Ga2AlBN2As2 (space group Pc), 2 + 2 superlattice | SevenNet-l3i5 (machine-learned potential) | atomic volume 15 A^3/atom
monoclinic Ir₄NiCu₃ (space group P2, No. 3) | MACE-MPA-0 (machine-learned potential) | atomic volume 13 A^3/atom
monoclinic Pd₂CoNiGe₂Si₂ (space group Pm, No. 6), 2/2 superlattice | MACE-MPA-0 (machine-learned potential) | atomic volume 14 A^3/atom
hexagonal GeSi₂C₃ (space group P6₃mc, No. 186) | GGA-PBE | atomic volume 11 A^3/atom